Computed values

Compound	Case	Functional	Remark	Result
interstitial H near the interface of SiO2 on Si0.5Ge0.5(001) strained to Si	0.4 Å into the amorphous SiO2 from interface 2, bonded to 1 Si at charge +1, bonded to 1 Si at charge -1	TASK	one site in one model; includes a wider rearrangement of the stack; its rebonding leaves an atom further out short of a bond; its depth differs with its charge; the same calculation in HSE06 missed its lab check	E(+1/0) − E_V, with E_V of Si₀.₅Ge₀.₅ 0.01 eV
a Si vacancy near the interface of pseudomorphic Si0.5Ge0.5 on Si(001)	2.0 Å into the Si from interface 1, at a site bonded to 4 Si	r2SCAN	one site in one model; one charge is only metastable; a nearby site is lower; a lower state of another sort isn't counted; the same calculation in HSE06 missed its lab check	E(+2/+1) − E_V, with E_V of Si₀.₅Ge₀.₅ -0.45 eV; E(+2/0) − E_V, with E_V of Si₀.₅Ge₀.₅ -0.44 eV; E(+1/0) − E_V, with E_V of Si₀.₅Ge₀.₅ -0.44 eV